* UAlBa2O6 [Fm-3m]: r²SCAN+U D_calc 7.56 g/cm3
* PdMgBr6 [Fdd2]: hybrid DFT (HSE06) calculated energy band gap 1.78 eV